Calculated properties

Crystal, System, Theory, Remark, "200 °C forward rate constant, log10(k/s⁻¹)", "300 °C forward rate constant, log10(k/s⁻¹)", "400 °C forward rate constant, log10(k/s⁻¹)", "log₁₀(k_−1/s⁻¹), reverse step, per site with θ = 1 for each reacting adsorbate, T = 300 °C"
MoH2(ads) → MoH(ads) + H(ads) on the Mo(111) surface, -, harmonic transition-state theory on optB88-vdW//rev-vdW-DF2, the same calculation in rev-vdW-DF2 missed its lab check on barriers, 10.2, 10.8, 11.2, 11.5
the reaction Ru(hfac)2(CO)* → Ru(hfac)(CO)* + hfac* on Ru(0001), hfac: hexafluoroacetylacetonate, harmonic transition-state theory on optB88-vdW//rev-vdW-DF2, the same calculation in rev-vdW-DF2 missed its lab check on barriers; the saddle has no imaginary mode on a rigid slab, 3.0, 4.9, 6.1, 4.3